Calculated properties

compound & symmetry & case & theory & DOS within ~0.2 eV of E_F [states/eV per atom] & E(ε) − E(0) [meV/atom] & longitudinal stress in uniaxial tension (+) or compression (−) [GPa] \\
\hline
SrCaPt3Zn & R3m & +0.75% uniaxial strain along [1-100] & DFT (PBEsol) & 0.287 & 0.558 & 1.257 \\